[PBE] LiFeS2O8 in C2/m (remark: doubtful: it includes the strain energy of another functional's geometry): formation energy = -1.40 eV/atom
[LDA] CrSbS3, 2D form: density of states within about 0.2 eV of the Fermi level = 0.488 states/eV per atom, spin polarisation near the Fermi level = 66.18 %, largest spin moment on one atom = 2.413 μB
[PBE] ordered NaPTe1.5S1.5 in Cm, monoclinic: mean electron effective mass = 1.10 m_e
[PBE] PbCdS2 in I4/mcm, tetragonal: volume = 23.2 Å³/atom
[HSE06@PBE] LiCaBr3 in Pm-3m: computed band gap = 4.01 eV
[PBEsol] Nb2W2Mo in C2/m, monoclinic, (001) in-plane biaxial strain of -2%: density of states within about 0.2 eV of the Fermi level = 0.502 states/eV per atom, energy relative to the unstrained cell = 13.95 meV/atom, mean in-plane stress, positive in tension = -7.035 GPa
[LDA] Bi2SeTe2 in R3m: computed smallest direct gap = 0.288 eV; vs observed: Bi2SeTe2 (R-3m): band gap = 0.29 eV (maximum of Bi2Te3-Bi2Se3 alloy series, near this composition)
[HSE06@PBE] Nb2O5 in Pmm2, orthorhombic: computed band gap = 3.32 eV; vs observed: Nb2O5 (phase not stated): band gap = 3.4 eV (n-type)
[SCAN] HfZrW2Mo2 in Imm2, +2.25% biaxial strain in the (001) plane: density of states within about 0.2 eV of the Fermi level = 0.478 states/eV per atom
[PBEsol] L21 MnFe2Ge (remark: not the ground state): density of states within about 0.2 eV of the Fermi level = 1.041 states/eV per atom, mean Fermi velocity = 1.348 10⁵ m/s, spin polarisation near the Fermi level = 93.96 %, largest spin moment on one atom = 2.576 μB
[PBE] HfMoN2 in P-6, +1% uniaxial strain along [0001]: mean transverse strain = -0.198 %
[r2SCAN] Sn2Si2CGe3 in R3m, rhombohedral, at 3 GPa: lattice constant a = 3.889 Å, lattice constant c = 38.86 Å, density = 5.123 g/cm³, mean distance to the nearest neighbour = 2.345 Å, shortest distance from Sn to its first shell of neighbours = 2.186 Å, longest distance from Sn to its first shell of neighbours = 2.557 Å